We ran ωB97M-V/SMD//B3LYP-D4 with no outer waters on the [Cu(C6H5O7)(OH)(H2O)]²⁻ anion in water (distorted square pyramidal, doublet, ligand bound by 1 alcohol OH and 2 carboxyl O, protonated at coordinated alcohol O; ligand, in any protonation state: citrate) and found that its IAO charge on Cu is 1.40 e, its intrinsic atomic orbital charge on the citrate ligand is -2.69 e, its IAO partial charge of the OH ligand is -0.79 e, its aqua ligand charge (IAO) is 0.08 e, its IAO charge on the most positive H is 0.433 e and its spin density condensed to the copper atom is 0.74. We ran ωB97M-V/SMD//B3LYP-D4 with no outer waters on [Cu(NH3)(H2O)4]²⁺ in aqueous solution (square pyramidal, doublet) and found that its IAO charge on Cu is 1.45 e, its intrinsic atomic orbital charge on the ammonia ligand is 0.19 e, its average IAO charge per water ligand is 0.09 e, its IAO charge on the most positive H is 0.444 e and its spin density condensed to the copper atom is 0.76. We ran ωB97M-V/SMD//B3LYP-D4 with no outer waters on aqueous [Cu(C5H7O2)(H2O)4]⁺ (octahedral, doublet, ligand bound by 2 carbonyl O; ligand, in any protonation state: acetylacetonate) and found that its IAO charge on Cu is 1.41 e, its intrinsic atomic orbital charge on the acetylacetonate ligand is -0.66 e, its average IAO charge per water ligand is 0.06 e, its IAO charge on the most positive H is 0.437 e and its spin density condensed to the copper atom is 0.75. When [Cu(C7H6N2)(OH)]⁰(aq) (linear, singlet, ligand bound by 1 ring N, protonated at ring N; ligand, in any protonation state: benzimidazole) is calculated with ωB97M-V/SMD//B3LYP-D4 with no outer waters, the IAO charge on Cu is 0.67 e, the intrinsic atomic orbital charge on the benzimidazole ligand is 0.15 e, the IAO partial charge of the OH ligand is -0.82 e and the IAO charge on the most positive H is 0.376 e.